Relaxed structures from a DFT study of the In vacancy at the In core of the Lomer edge dislocation in InP (F-43m)

They can include metastable forms and reference structures, such as a clean host or a free molecule. Learned potentials proposed many of the starting structures, and made any amorphous part.

The defect in the dipole's cell (In279P280, charge -3), relaxed in r2SCAN:
559
Lattice="20.6708 -20.9767 -2.0937 20.6722 20.9767 2.0832 0 0 16.707" pbc="T T T"
P 11.12 -5.479 -0.251
P 7.036 -5.232 -0.158
In 8.959 -6.821 -0.08
In 12.262 -1.395 -0.132
In 20.698 -18.76 -0.005
P 22.857 -17.256 -0.003
P 18.74 -17.185 -0.005
In 21.281 -12.77 -0.004
In 25.406 -12.817 -0.003
In 17.221 -12.656 0.004
In 13.135 -12.46 -0.001
P 27.554 -11.363 -0.006
P 23.363 -11.263 -0.004
P 19.292 -11.205 -0.001
P 11.026 -11.1 0
P 15.238 -11.109 0.01
In 13.164 -6.94 -0.046
In 17.259 -6.869 0.01
In 21.231 -6.741 -0.007
In 25.379 -6.732 -0.007
In 29.601 -6.671 -0.007
In 33.799 -6.673 -0.008
P 15.177 -5.477 0.03
P 19.151 -5.225 -0.007
P 23.252 -5.218 -0.007
P 27.43 -5.178 -0.007
P 35.97 -5.182 -0.009
P 31.7 -5.096 -0.007
In 16.254 -0.853 -0.001
In 1.547 -0.761 0
In 5.67 -0.822 -0.003
In 20.453 -0.756 -0.005
In 24.684 -0.723 -0.007
In 28.943 -0.654 -0.008
In 34.434 -0.656 -0.01
In 38.684 -0.729 -0.01
P 8.959 -8.231 2.024
In 10.995 -4.128 1.987
P 9.055 -2.572 1.958
P 12.938 -2.58 2.032
In 25.637 14.269 2.021
P 20.222 -20.202 2.084
In 23.127 -15.787 2.085
In 19.018 -15.731 2.086
P 25.296 -14.34 2.078
P 21.124 -14.237 2.086
P 17.118 -14.079 2.093
In 19.316 -9.765 2.092
In 23.384 -9.761 2.085
In 27.555 -9.813 2.082
In 11.014 -9.673 2.069
In 15.211 -9.68 2.079
P 13.11 -8.295 2.071
P 17.284 -8.27 2.102
P 25.462 -8.257 2.081
P 21.325 -8.223 2.083
P 29.62 -8.231 2.081
In 7.054 -4.026 2.064
In 14.976 -4.001 2.075
In 18.904 -3.761 2.083
In 23.024 -3.729 2.082
In 27.28 -3.656 2.082
In 36.105 -3.661 2.079
In 31.693 -3.53 2.08
P 5.247 -2.285 2.082
P 16.785 -2.278 2.082
P 20.879 -2.211 2.082
P 25.049 -2.199 2.081
P 38.331 -2.205 2.079
P 29.37 -2.111 2.081
P 34.015 -2.113 2.079
In 8.528 1.947 2.059
In 13.487 1.949 2.054
In 4.206 2.186 2.094
In 17.82 2.178 2.079
In 22.01 2.225 2.083
In 26.075 2.263 2.083
In 37.303 2.258 2.078
In 29.908 2.744 2.078
In 33.474 2.742 2.084
P 11.01 3.178 2.077
P 6.48 3.565 2.068
P 15.546 3.555 2.061
P 19.843 3.716 2.08
P 23.967 3.801 2.083
P 27.804 4.076 2.082
P 35.578 4.074 2.081
P 31.692 4.461 2.082
In 8.946 7.998 2.088
In 13.102 7.997 2.087
In 17.317 8.159 2.084
In 21.457 8.231 2.083
In 25.516 8.344 2.083
In 29.588 8.519 2.082
P 11.025 9.589 2.087
P 15.168 9.612 2.085
P 19.362 9.719 2.082
P 23.45 9.802 2.077
P 27.501 9.892 2.085
In 17.36 14.247 2.085
In 21.537 14.251 2.081
P 19.493 15.755 2.082
P 23.62 15.768 2.076
P 11.014 -5.506 4.119
In 9.638 -1.243 4.12
In 23.465 11.278 4.147
In 27.533 11.345 4.14
P 25.496 12.806 4.113
In 20.698 -18.76 4.173
P 22.862 -17.264 4.17
P 18.74 -17.187 4.174
In 21.275 -12.767 4.174
In 25.411 -12.83 4.169
In 17.199 -12.635 4.173
In 13.12 -12.44 4.17
P 27.554 -11.367 4.169
P 23.365 -11.27 4.17
P 19.284 -11.202 4.18
P 11.017 -11.067 4.164
P 15.217 -11.08 4.172
In 8.948 -6.898 4.165
In 13.086 -6.894 4.166
In 17.192 -6.817 4.17
In 21.216 -6.739 4.169
In 25.373 -6.732 4.169
In 29.596 -6.671 4.169
In 33.792 -6.675 4.168
P 6.932 -5.417 4.169
P 15.106 -5.418 4.166
P 19.134 -5.226 4.171
P 23.245 -5.221 4.169
P 27.426 -5.179 4.169
P 35.959 -5.183 4.167
P 31.694 -5.096 4.168
In 12.38 -1.241 4.157
In 5.704 -0.859 4.17
In 1.553 -0.762 4.178
In 16.322 -0.843 4.175
In 20.484 -0.754 4.173
In 24.698 -0.722 4.171
In 28.948 -0.653 4.17
In 34.433 -0.655 4.168
In 38.685 -0.729 4.168
P 7.921 0.589 4.164
P 14.101 0.593 4.163
P 3.745 0.733 4.175
P 18.29 0.739 4.171
P 22.488 0.783 4.173
P 26.689 0.859 4.173
P 36.693 0.852 4.167
P 30.571 1.372 4.168
P 32.809 1.371 4.174
In 11.018 4.777 4.172
In 6.671 5.066 4.165
In 15.371 5.065 4.158
In 19.592 5.195 4.169
In 23.701 5.261 4.173
In 27.694 5.506 4.17
In 35.691 5.5 4.171
In 31.692 5.81 4.172
P 8.923 6.422 4.172
P 13.119 6.42 4.17
P 17.419 6.636 4.165
P 21.594 6.753 4.169
P 25.602 6.915 4.173
P 29.593 7.137 4.174
P 33.795 7.134 4.173
In 11.027 11.154 4.176
In 15.173 11.162 4.174
In 19.353 11.222 4.171
P 13.106 12.742 4.174
P 17.267 12.72 4.172
P 21.413 12.764 4.166
In 19.687 17.242 4.172
In 23.808 17.222 4.174
P 21.823 18.76 4.173
In 25.526 8.368 6.248
P 23.452 9.817 6.239
P 27.506 9.932 6.235
P 20.222 -20.205 6.259
In 23.126 -15.789 6.255
In 19.008 -15.724 6.259
P 25.294 -14.34 6.261
P 21.122 -14.241 6.257
P 17.108 -14.067 6.261
In 23.378 -9.76 6.255
In 27.551 -9.812 6.255
In 11.019 -9.678 6.262
In 15.208 -9.675 6.261
In 19.296 -9.743 6.259
P 8.93 -8.293 6.263
P 13.11 -8.293 6.261
P 25.458 -8.257 6.256
P 17.264 -8.239 6.26
P 21.32 -8.22 6.257
P 29.616 -8.231 6.256
In 11.009 -4.127 6.262
In 7.051 -4.001 6.265
In 14.988 -4.004 6.26
In 18.912 -3.759 6.26
In 23.03 -3.732 6.259
In 27.282 -3.658 6.258
In 36.103 -3.662 6.255
In 31.692 -3.531 6.257
P 9.068 -2.572 6.262
P 12.962 -2.585 6.261
P 5.233 -2.284 6.264
P 16.8 -2.279 6.261
P 20.89 -2.213 6.26
P 25.054 -2.201 6.258
P 38.328 -2.206 6.256
P 29.371 -2.113 6.258
P 34.013 -2.114 6.256
In 8.515 1.979 6.263
In 13.527 1.991 6.261
In 4.21 2.173 6.264
In 17.839 2.186 6.262
In 22.021 2.23 6.263
In 26.08 2.268 6.262
In 37.301 2.259 6.257
In 29.908 2.747 6.256
In 33.472 2.744 6.263
P 11.02 3.18 6.263
P 6.467 3.58 6.264
P 15.579 3.586 6.262
P 19.858 3.727 6.263
P 23.975 3.809 6.266
P 27.806 4.082 6.262
P 35.576 4.075 6.261
P 31.691 4.464 6.262
In 8.945 7.99 6.262
In 13.103 7.988 6.262
In 17.312 8.146 6.26
In 21.462 8.237 6.252
In 29.584 8.541 6.253
P 11.024 9.583 6.262
P 15.167 9.606 6.261
P 19.357 9.712 6.258
In 17.343 14.241 6.261
In 21.5 14.238 6.259
In 25.524 14.16 6.25
P 23.578 15.749 6.257
P 19.468 15.752 6.26
In 20.697 -18.761 8.346
P 22.857 -17.258 8.343
P 18.739 -17.187 8.344
In 21.273 -12.767 8.341
In 25.402 -12.816 8.341
In 17.198 -12.635 8.348
P 27.551 -11.362 8.344
P 23.357 -11.262 8.344
P 19.283 -11.202 8.338
P 15.217 -11.08 8.349
In 17.193 -6.818 8.35
In 21.216 -6.74 8.348
In 25.373 -6.733 8.345
In 29.596 -6.672 8.345
In 33.792 -6.675 8.344
P 19.135 -5.227 8.348
P 23.245 -5.222 8.347
P 27.426 -5.18 8.346
P 35.959 -5.184 8.344
P 31.694 -5.097 8.345
In 16.322 -0.844 8.348
In 20.484 -0.756 8.348
In 24.698 -0.723 8.347
In 28.948 -0.655 8.347
In 34.432 -0.657 8.345
In 38.685 -0.731 8.344
P 22.487 0.78 8.349
P 36.692 0.849 8.343
P 26.689 0.857 8.348
P 30.571 1.37 8.342
P 32.808 1.368 8.349
In 23.71 5.28 8.35
In 27.694 5.52 8.346
In 35.681 5.512 8.345
In 31.685 5.822 8.346
P 25.61 6.943 8.348
P 33.786 7.15 8.345
P 29.589 7.157 8.347
In 11.023 11.153 8.349
In 15.166 11.16 8.349
In 19.338 11.217 8.347
In 23.423 11.238 8.348
In 27.504 11.304 8.347
P 13.1 12.742 8.349
P 17.256 12.717 8.349
P 25.451 12.744 8.348
P 21.395 12.756 8.348
In 19.683 17.241 8.349
In 23.798 17.208 8.347
P 21.822 18.757 8.348
In 13.119 -12.44 8.353
P 11.016 -11.066 8.361
In 8.948 -6.898 8.361
In 13.086 -6.894 8.357
P 11.015 -5.506 8.405
P 6.933 -5.416 8.362
P 15.106 -5.419 8.355
In 9.639 -1.243 8.402
In 12.381 -1.24 8.365
In 5.705 -0.859 8.357
In 1.554 -0.764 8.353
P 7.921 0.589 8.362
P 14.101 0.593 8.359
P 3.745 0.733 8.354
P 18.291 0.738 8.351
In 11.018 4.778 8.352
In 6.67 5.067 8.361
In 15.373 5.067 8.364
In 19.6 5.205 8.353
P 8.922 6.423 8.353
P 13.12 6.421 8.354
P 17.422 6.639 8.357
P 21.602 6.77 8.352
P 20.217 -20.202 10.436
In 23.122 -15.785 10.431
In 19.015 -15.731 10.431
P 25.28 -14.322 10.43
P 21.12 -14.235 10.431
P 17.116 -14.078 10.428
In 19.316 -9.766 10.427
In 23.382 -9.76 10.434
In 27.554 -9.811 10.433
In 15.212 -9.681 10.442
P 17.285 -8.27 10.418
P 25.461 -8.256 10.434
P 21.324 -8.222 10.436
P 29.619 -8.23 10.434
In 14.979 -4.003 10.446
In 18.905 -3.763 10.437
In 23.025 -3.731 10.435
In 27.28 -3.658 10.435
In 36.105 -3.662 10.432
In 31.692 -3.531 10.434
P 5.246 -2.285 10.446
P 16.787 -2.279 10.439
P 20.88 -2.213 10.438
P 25.049 -2.201 10.435
P 38.331 -2.207 10.433
P 29.369 -2.113 10.435
P 34.015 -2.115 10.433
In 4.207 2.184 10.435
In 17.822 2.181 10.441
In 22.012 2.229 10.435
In 26.075 2.267 10.435
In 37.299 2.259 10.43
In 29.906 2.746 10.429
In 33.471 2.743 10.435
P 11.01 3.179 10.448
P 19.846 3.721 10.44
P 23.969 3.807 10.433
P 27.803 4.08 10.43
P 35.575 4.074 10.429
P 31.689 4.463 10.43
In 8.944 7.999 10.437
In 13.101 7.997 10.438
In 17.318 8.16 10.441
In 21.464 8.241 10.448
In 25.527 8.369 10.446
In 29.584 8.542 10.44
P 11.023 9.589 10.438
P 15.167 9.612 10.44
P 19.362 9.72 10.441
In 17.343 14.241 10.438
In 21.5 14.238 10.436
In 25.525 14.16 10.446
P 23.579 15.749 10.438
P 19.468 15.752 10.437
In 11.014 -9.672 10.456
P 13.11 -8.296 10.451
P 8.959 -8.23 10.503
In 10.996 -4.128 10.537
In 7.054 -4.026 10.468
P 12.94 -2.583 10.488
In 8.528 1.948 10.466
In 13.489 1.949 10.468
P 6.48 3.565 10.458
P 15.547 3.557 10.461
P 23.455 9.82 10.459
P 27.506 9.933 10.459
P 9.056 -2.572 10.565
In 20.692 -18.758 12.524
P 22.847 -17.251 12.523
P 18.736 -17.183 12.522
In 21.28 -12.77 12.522
In 25.405 -12.817 12.522
In 17.22 -12.656 12.518
In 13.134 -12.46 12.524
P 27.553 -11.361 12.522
P 23.362 -11.262 12.523
P 19.292 -11.205 12.52
P 11.026 -11.1 12.524
P 15.238 -11.109 12.513
In 17.259 -6.87 12.51
In 21.231 -6.741 12.526
In 25.379 -6.732 12.524
In 29.6 -6.67 12.523
In 33.8 -6.673 12.522
P 15.178 -5.478 12.491
P 19.15 -5.225 12.527
P 23.252 -5.219 12.525
P 27.43 -5.178 12.524
P 35.97 -5.183 12.522
P 31.7 -5.096 12.522
In 16.259 -0.852 12.522
In 1.547 -0.762 12.53
In 5.669 -0.824 12.531
In 20.456 -0.755 12.523
In 24.685 -0.722 12.522
In 28.943 -0.654 12.523
In 34.432 -0.656 12.521
In 38.684 -0.73 12.521
P 18.241 0.723 12.53
P 3.716 0.758 12.524
P 22.466 0.778 12.524
P 26.679 0.856 12.523
P 36.691 0.851 12.519
P 30.568 1.371 12.517
P 32.807 1.369 12.523
In 11.011 4.794 12.527
In 6.656 5.096 12.523
In 15.371 5.085 12.529
In 19.59 5.199 12.528
In 23.699 5.262 12.524
In 27.693 5.506 12.521
In 35.689 5.501 12.518
In 31.691 5.81 12.52
P 8.916 6.435 12.527
P 13.116 6.431 12.528
P 17.423 6.647 12.529
P 21.594 6.754 12.529
P 25.602 6.915 12.521
P 29.591 7.137 12.518
P 33.793 7.134 12.516
In 11.026 11.157 12.527
In 15.173 11.166 12.528
In 19.355 11.226 12.529
P 13.105 12.744 12.527
P 17.267 12.722 12.529
P 21.415 12.767 12.532
In 19.687 17.241 12.526
In 23.808 17.221 12.522
P 21.824 18.759 12.525
In 13.165 -6.942 12.568
In 8.959 -6.82 12.607
P 7.929 0.547 12.573
P 13.967 0.498 12.578
In 23.468 11.281 12.551
In 27.534 11.346 12.553
P 25.498 12.809 12.585
P 7.041 -5.227 12.692
In 12.276 -1.397 12.653
P 11.122 -5.481 12.773
In 9.484 -1.436 12.859
P 20.217 -20.201 14.613
In 23.124 -15.786 14.614
In 19.015 -15.73 14.613
P 25.282 -14.322 14.614
P 21.121 -14.236 14.613
P 17.118 -14.074 14.614
In 19.326 -9.768 14.613
In 23.389 -9.762 14.613
In 27.557 -9.812 14.612
In 11.027 -9.71 14.616
In 15.264 -9.738 14.615
P 13.158 -8.384 14.615
P 8.939 -8.328 14.617
P 17.296 -8.269 14.614
P 25.466 -8.256 14.612
P 21.333 -8.224 14.613
P 29.621 -8.229 14.612
P 11.001 -4.223 14.613
In 15.035 -4.151 14.614
In 18.865 -3.761 14.613
In 23.007 -3.728 14.612
In 27.274 -3.655 14.612
In 36.117 -3.66 14.609
In 7.561 -3.494 14.625
In 31.695 -3.53 14.611
P 12.815 -2.997 14.615
P 5.331 -2.262 14.618
P 16.707 -2.295 14.614
P 20.847 -2.215 14.612
P 25.036 -2.2 14.611
P 38.351 -2.209 14.609
P 29.367 -2.112 14.611
P 34.023 -2.115 14.609
In 8.469 2.016 14.618
In 13.479 2.006 14.615
In 4.193 2.188 14.618
In 17.812 2.183 14.614
In 22.006 2.226 14.613
In 26.072 2.264 14.612
In 37.299 2.259 14.607
In 29.906 2.743 14.607
In 33.471 2.742 14.612
P 10.989 3.201 14.616
P 6.437 3.613 14.617
P 15.55 3.577 14.615
P 19.839 3.716 14.614
P 23.964 3.8 14.613
P 27.802 4.075 14.609
P 35.575 4.074 14.608
P 31.69 4.461 14.609
In 8.945 8.002 14.616
In 13.1 8 14.616
In 17.317 8.162 14.616
In 21.456 8.233 14.616
In 25.516 8.344 14.61
In 29.587 8.519 14.61
P 11.024 9.592 14.616
P 15.167 9.614 14.616
P 19.362 9.721 14.616
P 23.451 9.803 14.619
P 27.501 9.892 14.608
In 17.361 14.247 14.616
In 21.538 14.252 14.617
P 19.494 15.755 14.617
P 23.622 15.768 14.621
In 25.641 14.273 14.678
In 9.47 -1.454 16.357
P 7.933 0.544 16.661
P 13.961 0.496 16.651
P 18.238 0.721 16.696
P 3.716 0.759 16.712
P 22.464 0.775 16.7
P 26.678 0.855 16.701
P 36.692 0.851 16.696
P 30.57 1.37 16.696
P 32.808 1.369 16.702
In 11.011 4.793 16.705
In 6.656 5.096 16.71
In 15.371 5.085 16.701
In 19.59 5.198 16.702
In 23.699 5.261 16.702
In 27.693 5.503 16.699
In 35.694 5.5 16.698
In 31.694 5.808 16.699
P 8.916 6.435 16.706
P 13.116 6.43 16.704
P 17.423 6.646 16.702
P 21.594 6.754 16.702
P 25.603 6.913 16.7
P 29.593 7.132 16.7
P 33.797 7.133 16.698
In 11.028 11.157 16.706
In 15.174 11.166 16.705
In 19.353 11.227 16.703
In 23.447 11.261 16.702
In 27.507 11.285 16.701
P 13.106 12.745 16.704
P 17.267 12.723 16.704
P 21.413 12.768 16.703
P 25.486 12.765 16.702
In 19.72 17.249 16.703
In 23.891 17.234 16.702
P 21.876 18.753 16.702
